Compound  Symmetry  System  Functional  Remark  Surface energy [J/m²]
FeSeS  P213  (001) surface, 5.5 Å film  LDA  doubtful: it includes the strain energy of another functional's geometry  1.4
CuPt$_2$  Cmcm  (001) slab, 7.7 Å film  r²SCAN+SOC  -  2.1
Cd5S2Se3  C2  (100) surface, 18.9 Å film  HSE06  -  0.7
Y2SSeH2  P-3m1  (11-20) surface, 5.6 Å film  r2SCAN  -  1.2